Calculated properties

According to harmonic transition-state theory on r²SCAN+rVV10//rev-vdW-DF2, the reaction CH3CH2OH* → CH3CHOH* + H* on Ru(0001) precovered with 1.3 dmbd per nm² (1.59 nm² cell, dmbd: 2,3-dimethylbutadiene) (remark: the same calculation in rev-vdW-DF2 missed its lab check on clean surfaces' barriers) has a log10(kf/s⁻¹) at 200 °C of 5.7, a log10(kf/s⁻¹) at 300 °C of 6.9, a log10(kf/s⁻¹) at 400 °C of 7.7 and a log10(k_rev/s⁻¹) at 300 °C, per site at unit coverages of 4.5. At the HSE06 level, a defect pair of In-site Si and a missing In atom in CuAu-I ordered In₀.₅Ga₀.₅As (P-4m2, no. 115) (ordered alloy, lowest-energy configuration for each charge state) (remark: not checked against measurements) shows a lowest of the three principal elastic dipole components, charge -2, Fermi level pinned to the VBM (positive = lattice dilation) of -18.7 eV, a second-largest principal value of the elastic dipole tensor Pij at q = -2 with the Fermi level at the valence band edge (positive sign for expansion) of -17.0 eV and a most positive principal value of the elastic dipole tensor for charge state -2, Fermi level pinned at the VBM (positive for an expansive defect) of -13.3 eV. According to harmonic transition-state theory on RPBE//rev-vdW-DF2, the reaction AlI* → Al* + I* on Al-terminated D023-ZrAl3(110) has a log10(kf/s⁻¹) at 200 °C of 9.8, a log10(kf/s⁻¹) at 300 °C of 10.2, a log10(kf/s⁻¹) at 400 °C of 10.6, a log10(k_rev/s⁻¹) at 300 °C, per site at unit coverages of 6.9 and a log10 of the fraction of gas-phase collisions with the surface that lead to reaction at 300 °C of 0.0. At the PBEsol level, a (110)-stacked superlattice of perovskite-structured SrTiO₃ and SrZrO₃ (2/2 layers, relaxed at zero stress, Pc, referred to pseudocubic axes, a ≤ b, uniform domain at 0 K, clamped) (remark: the same calculation in r2SCAN+rVV10 missed its lab check; the cell is polar, so this may be a frozen ferroelectric's response; omits the quantum motion that keeps real SrTiO3 non-polar) shows an average static permittivity ⟨εs⟩ of 60.9, a static permittivity ε⊥ perpendicular to the layers of 82.9, an εs along a of 75.5, a zero-frequency dielectric constant for E ∥ b of 75.5 and a static permittivity parallel to the c axis of 31.7. At the HSE06-D3(BJ)//r²SCAN+rVV10 with a CCSD(T) cluster correction level, the etch step (*O)2SiF2 + HCl(g) + NH3(g) → (*O)SiClF2 + *OH + NH3(g) (HCl breaking the Si-O back bond, with NH3 as the proton's relay) on α-quartz SiO₂(0001) surface with 9.7 geminal OH groups per nm² (1.44 nm² slab model) (remark: not checked against measurements) shows a ΔE_rxn with reactants and products at infinite separation of 0.77 eV and a ΔE_rxn from isolated reactants to adsorbed products (before desorption) of 0.30 eV. According to r²SCAN on HSE06 geometries, Al on Zr's site next to N on O's site in HfZrO4 (Pc) (polar orthorhombic phase, Hf and Zr in alternate (001) planes, charge +3, spin 1/2, on the O site with 1 Hf and 2 Zr at a mean 2.11 Å, about C1 symmetry, nucleus: Al with 4 O at 1.79 to 1.90 Å, 1 N at 1.94 Å, 1 Hf at 2.92 Å and 1 Zr at 2.92 Å, part of the defect, 1.94 Å from the atom with the most spin) (remark: the isotropic part lacks core polarization) has an isotropic ²⁷Al HFCC of 29.7 MHz and a ²⁷Al anisotropic hyperfine constant b (A∥ = a + 2b) of 4.96 MHz. At the HSE06 on r²SCAN geometries level, a Zn atom (bonded to 4 O; 2.59 Å from the defect) at interstitial H (charge +1; as a hydroxyl; nearest metals Zn at 2.4 Å, Zn at 2.4 Å, Zn at 2.6 Å, Zn at 2.6 Å and In at 2.6 Å) in a-In-Zn-O (cation ratio In:Zn = 1:3) (remark: such values missed their lab check; a learned potential made the glass) shows a ⁶⁷Zn NQCC (C_Q) of -25.0 MHz. According to HSE06-D3(BJ)//r²SCAN+rVV10, the etch step (*Ge)2(*GeH)Ge(OH) + H2O(g) → (*Ge)(*GeH)Ge(OH)2 + *GeH (H2O breaking the Ge-Ge back bond) on (100) face of germanium in the 2×1 reconstruction, with each dimer passivated by one OH and one H and OH confined to one side of the row (Ge site (starting bonds O 1.80, Ge 2.44, Ge 2.45, Ge 2.52 Å) whose 2.45 Å bond is broken, cell area 1.28 nm²) (remark: not checked against measurements) has an energy of adsorption before reaction (negative = favourable) of -0.66 eV and an E(product) − E(separated reactants) of 0.36 eV. According to LAK on r²SCAN geometries, the O atom (of those within 4 Å) whose 1s level changes most at an O vacancy (charge +2) in a-InGaZnO (In:Ga:Zn = 4:1:1) (remark: such values missed their lab check; a learned potential made the glass; some sites include a lasting rearrangement of the glass) has a mean abs(C_Q) of ¹⁷O over 31 sites of 3.44 MHz, a lowest absolute value of C_Q(¹⁷O) across 31 sites of 0.89 MHz, a ¹⁷O C_Q magnitude (max of 31 sites) of 5.90 MHz, a variability (1 SD) in the magnitude of the ¹⁷O QCC (C_Q) across 31 sites of 1.39 MHz, an average absolute ¹⁷O quadrupole coupling constant C_Q for the 5 sites where O is bonded to 2 In and 1 Ga of 4.81 MHz and a ¹⁷O NQCC magnitude abs(C_Q), averaged over the 4 sites where it is bonded to 2 In, 1 Ga and 1 Zn of 2.70 MHz. According to PBEsol on r²SCAN geometries, N-site Pt in tantalum heminitride (P-31m, no. 162) (energetically preferred site among the inequivalent ones) (remark: not checked against measurements) has an E_sol(Pt) vs. bulk Pt and N₂ of 7.74 eV. According to r²SCAN+rVV10, the reaction O-SnCl3* + H2O → O-SnCl2(OH)* + HCl (co-reactant's ligand exchange; following O-H* + SnCl4 → O-SnCl3* + HCl; the grafted Sn is bonded to one O and one OH of the surface) on hydroxylated bixbyite In₂O₃(111) surface with a bridging OH density of 3.4 nm⁻² (lateral cell area of 1.78 nm²) has a ZPE contribution to the adsorption energy of the precursor state before reaction of 0.11 eV and a difference in zero-point energy between the separated products and the separated reactants (products minus reactants) of -0.05 eV. At the PBE0-D3(BJ) on r²SCAN+rVV10 geometries level, one Cl2 molecule in GeS₂ glass (most stable location in one simulation box, center-to-nearest-atom distance in undisturbed glass: 2.84 Å, shortest contact: Cl···S 2.61 Å) (remark: not checked against measurements; a learned potential made the glass; for the intact gas, which may also react with the glass) shows a dissolution energy (referenced to the free gas, negative if favorable) of -0.40 eV.